Calculated properties

formula, space group, system, theory, volume [Å³ per atom]
silyl bromide, "Cmc21, no. 36", at 1 GPa, HSE06+D3, 16.3
AgAuSr, "P-6m2, no. 187", -, LDA, 23.7